Calculated properties

Compound	Case	Theory	Shortest S-Ir bond length between adsorbate and surface [Å]	Largest S-H bond length change upon adsorption [Å]	Largest C-H bond length change upon adsorption [Å]	Largest S-C bond length change upon adsorption [Å]
MeSH adsorbed on Ir(111), with a quarter layer of O in fcc hollows (2×2)	associative (non-dissociative) adsorption at 0.98 nm⁻²	r²SCAN+rVV10	2.32	0.010	0.003	0.002